| Formula | Space group | System | Theory | Result |
|---|---|---|---|---|
| Pt2SeTe | - | sheet, on the lattice of Pt2STe | r2SCAN | density of states within about 0.2 eV of the Fermi level 0.538 states/eV per atom |
| InLi | Pm$\bar{3}$m | - | PBEsol | density of states within about 0.2 eV of the Fermi level 0.292 states/eV per atom; mean Fermi velocity 12.38 10⁵ m/s |